CCSD(T)//ωB97X-D3(BJ) gives the homogeneous gas reaction in which RhCl(PF3)2 and Si2H6 swap ligands to yield RhH(PF3)2 and SiH3SiH2Cl (remark: not checked against measurements) a heat of reaction ΔH at 298 K of 16.9 kJ/mol.
r2SCAN-D4//ωB97X-D3(BJ) gives the gas-phase ligand exchange MoH2Cp2 + SiH2I2 → MoHCp2I + SiH3I (remark: not checked against measurements) a heat of reaction ΔH at 298 K of -5.4 kJ/mol.
r2SCAN-D4//PBE0-D3(BJ) gives the gas-phase reaction Al(CH3CH(CH2)CH3)2Cp → Al(CH3CH(CH2)CH3)(CH3)Cp + CH3CHCH2 (remark: not checked against measurements) a ΔH_rxn at 298 K of 80.4 kJ/mol.
CCSD(T)//ωB97X-D3(BJ) predicts that the gas-phase silylation Ni(CH2CHCH2)Cp + Si2H6 → Ni(SiH3)Cp + SiH3CH2CHCH2 (remark: not checked against measurements; a large T1 diagnostic) has a heat of reaction ΔH at 298 K of 134.6 kJ/mol.
r2SCAN+rVV10//PBE0-D3(BJ) predicts that the gas-phase reaction SiI3CH2CHCH2 → SiI2CHCHCH2 + HI (remark: not checked against measurements) has a ΔH_rxn at 298 K of 272.6 kJ/mol.
PW6B95-D3(BJ)//ωB97X-D3(BJ) predicts that the gas-phase reaction Rh(acac)(COD) + SiH2Cl2 → RhH(SiHCl2)(acac)(COD) (acac: acetylacetonate, cod: 1,5-cyclooctadiene) (remark: the same calculation in ωB97M-V missed its lab check on transition metals' reaction enthalpies) has a heat of reaction ΔH at 298 K of -19.6 kJ/mol.
rev-vdW-DF2//PBE0-D3(BJ) predicts that the gas-phase reaction HMe-amd → CH3NC(CH3)NCH2 + H2 (HMe-amd: N,N'-dimethylacetamidine) (remark: not checked against measurements) has a ΔH_rxn at 298 K of 123.6 kJ/mol.
PBE0-D3(BJ) gives the gas-phase reaction GaH2(NEt2) → GaH2(NHEt) + C2H4 (remark: not checked against measurements) a heat of reaction at 298 K (ΔH, negative if exothermic) of 86.1 kJ/mol and an entropy of reaction at 298 K and 1 bar of 168 J/(mol K).
ωB97M-V//PBE0-D3(BJ) predicts that the gas-phase reaction Y(NEt2)3 + H2O → Y(NEt2)2(OH) + HNEt2 (remark: not checked against measurements) has a heat of reaction at 298 K (ΔH, negative if exothermic) of -67.4 kJ/mol, a Gibbs free energy change of the reaction at 298 K and 1 bar of -84 kJ/mol, a Gibbs free energy change of the reaction at 500 K and 1 bar of -97 kJ/mol and a Gibbs free energy change of the reaction at 700 K and 1 bar of -110 kJ/mol.
PW6B95-D3(BJ)//ωB97X-D3(BJ) gives the gas-phase reaction C6H5NH2 + cyclo[CH2SiH2CH2SiH2] → C6H5NHSiH2CH2SiH2CH3 (second reactant: a molecular model of a carbosilane ring of two Si; surface modeled: a low-k organosilicate) (remark: not checked against measurements) a heat of reaction ΔH at 298 K of -135.2 kJ/mol.
PBE0-D3(BJ) gives the gas-phase reaction Si(nBu)F3 → SiHF3 + C4H8 (C4H8: 1-butene) (remark: not checked against measurements) a heat of reaction at 298 K (ΔH, negative if exothermic) of 147.6 kJ/mol and an entropy of reaction at 298 K and 1 bar of 162 J/(mol K).
ωB97M-V//PBE0-D3(BJ) predicts that the gas-phase reaction AlEt2Cl + NH3 → AlEt2(NH2) + HCl (remark: not checked against measurements) has a heat of reaction at 298 K (ΔH, negative if exothermic) of 73.4 kJ/mol, a Gibbs free energy change of the reaction at 298 K and 1 bar of 77 kJ/mol, a Gibbs free energy change of the reaction at 500 K and 1 bar of 78 kJ/mol and a Gibbs free energy change of the reaction at 700 K and 1 bar of 79 kJ/mol.
CCSD(T)//PBE0-D3(BJ) predicts that the gas-phase reaction Zr(MeCp)2Me(OMe) + HF → Zr(MeCp)MeF(OMe) + MeCpH (remark: not checked against measurements) has a heat of reaction at 298 K (ΔH, negative if exothermic) of -18.8 kJ/mol.
r2SCAN-D4//ωB97X-D3(BJ) predicts that the gas-phase protolysis Ir(EtCp)(chd) + HI → Ir(chd)I + EtCpH (EtCpH: 1-ethylcyclopentadiene, chd: 1,3-cyclohexadiene) (remark: the same calculation in ωB97M-V missed its lab check on transition metals' reaction enthalpies) has a heat of reaction ΔH at 298 K of 67.6 kJ/mol.
ωB97M-V//ωB97X-D3(BJ) predicts that the gas-phase protolysis Cu(iPr-amd) + HI → CuI + HiPr-amd (HiPr-amd: N,N'-diisopropylacetamidine, iPr-amd: N,N'-diisopropylacetamidinate) (remark: this method missed its lab check on transition metals' reaction enthalpies) has a heat of reaction ΔH at 298 K of -112.7 kJ/mol, a reaction Gibbs energy Δ_rG at 100 °C and 1 bar of -118.3 kJ/mol, a reaction Gibbs energy Δ_rG at 200 °C and 1 bar of -120.0 kJ/mol, a reaction Gibbs energy Δ_rG at 300 °C and 1 bar of -121.7 kJ/mol and a reaction Gibbs energy Δ_rG at 400 °C and 1 bar of -123.3 kJ/mol.
r2SCAN-D4//PBE0-D3(BJ) gives the gas-phase reaction Al(Me-amd)(C2H5)2 → Al(C2H5)2 + Me-amd (Me-amd: N,N'-dimethylacetamidinate) (remark: not checked against measurements) a ΔH_rxn at 298 K of 476.5 kJ/mol.
ωB97M-V//PBE0-D3(BJ) predicts that the gas-phase reaction Zn(C2H5)F → Zn(C2H5) + F (remark: not checked against measurements) has a ΔH_rxn at 298 K of 532.9 kJ/mol.
ωB97M-V//ωB97X-D3(BJ) gives the homogeneous gas reaction in which HfF4 and AlH(CH3)2 swap ligands to yield HfHF3 and Al(CH3)2F (remark: not checked against measurements) a heat of reaction ΔH at 298 K of 16.1 kJ/mol, a reaction Gibbs energy Δ_rG at 100 °C and 1 bar of 10.9 kJ/mol, a reaction Gibbs energy Δ_rG at 200 °C and 1 bar of 9.6 kJ/mol, a reaction Gibbs energy Δ_rG at 300 °C and 1 bar of 8.3 kJ/mol and a reaction Gibbs energy Δ_rG at 400 °C and 1 bar of 6.9 kJ/mol.
ωB97M-V//ωB97X-D3(BJ) predicts that the gas-phase oxidative addition Ni(CO)3 + Si2H6 → Ni(SiH3)2(CO)3 (remark: this method missed its lab check on transition metals' reaction enthalpies; the bond is only partly broken in the product) has a heat of reaction ΔH at 298 K of -28.1 kJ/mol, a reaction Gibbs energy Δ_rG at 100 °C and 1 bar of 31.6 kJ/mol, a reaction Gibbs energy Δ_rG at 200 °C and 1 bar of 48.4 kJ/mol, a reaction Gibbs energy Δ_rG at 300 °C and 1 bar of 65.2 kJ/mol and a reaction Gibbs energy Δ_rG at 400 °C and 1 bar of 81.9 kJ/mol.
ωB97M-V//PBE0-D3(BJ) predicts that the gas-phase reaction InMe2(NEtMe) → InHMe2 + MeN=CHMe (remark: not checked against measurements) has a heat of reaction at 298 K (ΔH, negative if exothermic) of 89.0 kJ/mol, a Gibbs free energy change of the reaction at 298 K and 1 bar of 40 kJ/mol, a Gibbs free energy change of the reaction at 500 K and 1 bar of 4 kJ/mol and a Gibbs free energy change of the reaction at 700 K and 1 bar of -33 kJ/mol.
ωB97M-V//PBE0-D3(BJ) gives the gas-phase reaction BH2(NiPr2) → BH3 + iPrN=CMe2 (remark: not checked against measurements) a heat of reaction at 298 K (ΔH, negative if exothermic) of 230.6 kJ/mol, a Gibbs free energy change of the reaction at 298 K and 1 bar of 178 kJ/mol, a Gibbs free energy change of the reaction at 500 K and 1 bar of 143 kJ/mol and a Gibbs free energy change of the reaction at 700 K and 1 bar of 108 kJ/mol.
CCSD(T)//PBE0-D3(BJ) predicts that the gas-phase reaction Ge(OEt)4 → GeH(OEt)3 + MeCHO (remark: not checked against measurements) has a heat of reaction at 298 K (ΔH, negative if exothermic) of 111.5 kJ/mol.
ωB97M-V//ωB97X-D3(BJ) predicts that the formation of Cu(C2H5)ClI from CuCl and CH3CH2I by gas-phase oxidative addition (remark: this method missed its lab check on transition metals' reaction enthalpies; a species has a lower, rearranged form; a species is a high-lying triplet, not what would really form) has a heat of reaction ΔH at 298 K of 68.2 kJ/mol, a reaction Gibbs energy Δ_rG at 100 °C and 1 bar of 107.0 kJ/mol, a reaction Gibbs energy Δ_rG at 200 °C and 1 bar of 118.6 kJ/mol, a reaction Gibbs energy Δ_rG at 300 °C and 1 bar of 130.1 kJ/mol and a reaction Gibbs energy Δ_rG at 400 °C and 1 bar of 141.6 kJ/mol.
PBE0-D3(BJ)//ωB97X-D3(BJ) gives the homogeneous gas reaction in which TiCl4 and Si2H6 swap ligands to yield TiHCl3 and SiH3SiH2Cl (remark: not checked against measurements) a heat of reaction ΔH at 298 K of 89.1 kJ/mol.